{"formula": "BeZnC", "sg": "#216", "xc": "G₀W₀@r2SCAN (with r2SCAN's spin-orbit coupling added)", "computed least direct gap by G0W0 with spin-orbit coupling [eV]": 2.99, "computed excess of the least direct gap over the band gap by G0W0 with spin-orbit coupling [eV]": 1.19}